Q: What does PBE0-D3(BJ)/SMD//B3LYP-D4 with no outer waters give for the aqueous conversion of [Ce(C2H4NO2)(H2O)6]²⁺ (dodecahedral, doublet, ligand bound by 1 O on N and 1 carbonyl O, protonated at amide N) to [Ce(C2H4NO2)(H2O)8]²⁺ (tricapped trigonal prismatic, doublet, ligand bound by 1 carbonyl O, protonated at amide N) (balanced by liquid water; ligand, in any protonation state: acetohydroxamate) (remark: not checked against measurements)?
A: The ΔG°(25 °C) is 27.1 kJ mol⁻¹.